DFT results

compound  case  method  remark  log10(R_Mo(110)/R_ZrO₂) for uptake at 250 °C  log10(R_Mo(110)/R_ZrO₂) for uptake at 400 °C
bare Mo(110) versus hydroxylated monoclinic ZrO2(-111), with 4.5 bridging OH per nm²  initial uptake of MoO2Cl2 after the inhibitor acetylacetone (enol) (100 Pa; a full layer wherever it stays), precursor at 10 Pa  transition-state theory on optB88-vdW//r2SCAN+rVV10 (no better than guessing on published processes)  r2SCAN+rVV10 missed its lab check on sticking probabilities; first steps on ideal surfaces, not a film's selectivity; this approach missed its lab check on selectivity; uptake on Mo(110) is rough; uptake on ZrO2 may be too low  3.4  1.9